First-principles data

r²SCAN + SOC predicts that Co$_{2}$FeSi (P4/mmm) has a μ$_{orb}$ of Co (spins ∥ c) of 0.037 μ_B, a μ$_{orb}$ of Fe (spins ∥ c) of 0.047 μ_B, a μ$_{orb}$ of Si (spins ∥ c) of -0.003 μ_B, a μ$_{orb}$ of Co (spins ∥ a) of 0.040 μ_B and a μ$_{orb}$ of Fe (spins ∥ a) of 0.052 μ_B. r²SCAN+rVV10 predicts that tantalum nitride (11$\bar{2}$0) (P$\bar{6}$2m) deposited on antimony (0001) has a ΔΦ (TaN relative to Sb) of 0.99 eV. r²SCAN with HSE06 band edges predicts that the point defect $\mathrm{Ba_{i}}$ in BaAl$_{4}$O$_{7}$ (Pnma) (optimal growth conditions for forming the defect) (remark: further charges may be stable) has a formation energy (charge +2, Fermi level at VBM) of -5.50 eV and a formation energy (charge +1, Fermi level at VBM) of -0.23 eV. r²SCAN gives TaPd$_{6}$Au (P4/mmm) an EFG V$_{zz}$ (Au) of 4.19 ×10²¹ V/m² and an EFG asymmetry parameter η at the Au site of 0.00. r²SCAN + SOC gives Fe$_{2}$Sb$_{3}$As (Pm) a magneto-crystalline anisotropy energy density K$_{MCA}$ of 0.36 MJ/m³ and a magnetic anisotropy energy (MAE) of 0.13 meV per magnetic atom. r²SCAN gives Mn$_{2}$ZnGa (Pmmn) an E$_{f}$ of -0.17 eV atom⁻¹. r²SCAN with HSE06 band edges gives a vanadium substitutional on magnesium in α-anhydrous magnesium sulfate a FWHM at 300 K of the luminescence from electron capture by a centre of charge +1 of 0.82 eV. r²SCAN+rVV10 shifted to the HSE06 gap gives C$_{9}$H$_{11}$N$_{3}$S$_{2}$ (P$\bar{1}$) an Abbe coefficient of 9.9.